* Ga2AsP(001) [P-4m2] [zincblende (100)]/CuCl(100) [F-43m] heterostructure, lattice match 2: DFT-HSE06 (remark: not checked against measurements) valence-band offset (Ga2AsP minus CuCl) -0.18 eV
* BeTe(100) [F-43m]/ZnSnAs2(100) [I-42d] heterostructure, lattice match 3: r2SCAN+rVV10 (remark: not checked against measurements) valence-band offset (BeTe minus ZnSnAs2) -0.13 eV, conduction-band offset (BeTe minus ZnSnAs2) 1.63 eV